monoclinic AgAuCuSn intermetallic (P2$_1$/m) by BLYP → average DOS within approximately ±0.2 eV of the Fermi level 0.298 states/eV per atom
tetragonal ZrPd$_3$ intermetallic (I4/mmm), (100)-oriented surface, d$_{slab}$ = 7.9 Å by LDA → work function 4.56 eV
Ti4Co3IrGe4 (Pm) by HSE06 → volume per atom 13.9 Å^3/atom
rhombohedral zirconium tungsten titanium carbide Zr$_2$WTi$_2$C$_5$ (R3m), aluminum at the zirconium position (site 1 of 2), substituted fraction x = 1/8 by r2SCAN+SOC (remark: doubtful: it includes the strain energy of another functional's geometry) → substitution energy 3.13 eV
tetragonal MgTiZn$_6$ intermetallic (P4/mmm), neutral magnesium-on-titanium antisite, calculated in a cell of 32 atoms by r2SCAN-L → average DOS within approximately ±0.4 eV of the Fermi level 0.449 states/eV per atom
triclinic ordered GaAs$_{0.25}$P$_{0.25}$Sb$_{0.5}$ (P-1) by vdW-DF2 → average DOS within approximately ±0.4 eV of the Fermi level 0.435 states/eV per atom
tetragonal tantalum niobium carbide TaNb$_2$C$_3$ (P4/nmm), (100)-oriented surface, d$_{slab}$ = 7.9 Å by r2SCAN+SOC → work function 3.77 eV
monoclinic Pb$_5$SnS$_4$Se$_2$ (Pm), neutral vacancy on the lead sublattice (site 1 of 5), calculated in a cell of 24 atoms by r²SCAN (remark: doubtful: the cells may differ in a second way, such as a distortion that only some of them made, so their differences needn't come from the stated change) → maximum host-atom displacement 0.562 Å
La6GeTe3S2 (C2/m), I substituting for Te (site 2 of 2), 1 in 9 by LDA → average DOS within approximately ±0.4 eV of the Fermi level 0.427 states/eV per atom
trigonal mercury tin selenide HgSnSe (P3m1), (11-20)-oriented surface, d$_{slab}$ = 4.1 Å by TASK → EA 3.08 eV
rhombohedral magnesium lead manganese oxide Mg$_2$PbMnO$_6$ (R3), bismuth at the lead position, substituted fraction x = 1/4 by PBEsol → total spin magnetic moment of the cell 11 μ_B, largest atomic spin magnetic moment 2.489 μ_B
rhombohedral copper aluminum fluoride CuAlF$_6$ (R-3) by r²SCAN → strong optical absorption onset E$_{onset}$ at 10 μm⁻¹ 2.067 eV, R(589 nm) 20.64 %, 589 nm refractive index 2.520, k (589 nm) 0.558, 193 nm refractive index 1.061, k (193 nm) 0.041
C15 TiCo2 (Fd-3m), Ag substituting for Co, 1 in 16 by SOGGA11 → substitution energy 1.72 eV
hexagonal magnesium aluminum boride MgAl$_2$B$_6$ (P6/mmm), (10-10)-oriented surface, d$_{slab}$ = 18.2 Å by MS-B86bl → average DOS within approximately ±0.2 eV of the Fermi level 0.135 states/eV per atom
monoclinic CaAu$_3$Sn$_3$ intermetallic (P2$_1$/m), (010)-oriented surface, d$_{slab}$ = 9.4 Å by r²SCAN → average nearest-neighbour interatomic distance 2.786 Å, film thickness t from the outermost nuclear positions 7.441 Å, shortest nearest-neighbor distance 2.711 Å
rhombohedral scandium chloride Sc$_7$Cl$_{12}$ (R-3), indium at the scandium position (6-fold site), substituted fraction x = 1/14 by mBEEF → average DOS within approximately ±0.4 eV of the Fermi level 0.666 states/eV per atom
monoclinic Ge$_9$Si$_5$ (Cm), neutral vacancy on the germanium sublattice (site 3 of 9), calculated in a cell of 42 atoms by GFN1-xTB (tight binding) → computed HOMO-LUMO energy gap ΔE$_{HL}$ 0.000 eV
tetragonal francium thallium chloride FrTl$_2$Cl$_3$ (I4/mmm), (100)-oriented surface, d$_{slab}$ = 7.0 Å by mBEEF → EA 2.66 eV
tetragonal Nb$_2$Sn intermetallic (I4/mmm), neutral vacancy on the tin sublattice, calculated in a cell of 27 atoms by r²SCAN → average DOS within approximately ±0.4 eV of the Fermi level 0.673 states/eV per atom
orthorhombic Co$_6$Fe$_3$AlIn$_2$ intermetallic (Immm) by MACE-MPA-0 (machine-learned potential) → bulk modulus B 184 GPa
monoclinic Sb$_2$Se$_2$Te (C2/m) by rev-vdW-DF2 → modulus of rigidity (Hill average) 23.29 GPa, isotropic Young's modulus in the Voigt–Reuss–Hill (VRH) scheme 57.80 GPa, ν$_H$ 0.241
SnSi3CGe3 (Pm), Bi substituting for Ge (site 3 of 6), 1 in 12 by PBEsol → average DOS within approximately ±0.4 eV of the Fermi level 0.121 states/eV per atom
trigonal VSnS$_3$Te (P3m1), neutral sulfur-on-tellurium antisite, vs. pure elements, 24 atoms/cell by r²SCAN (remark: doubtful: it includes the strain energy of another functional's geometry) → E$_f$ -0.68 eV
monoclinic tantalum titanium oxide TaTi$_5$O$_{12}$ (C2/m), nitrogen at the oxygen position (site 2 of 5), substituted fraction x = 1/24 by HSE06 → average DOS within approximately ±0.4 eV of the Fermi level 0.313 states/eV per atom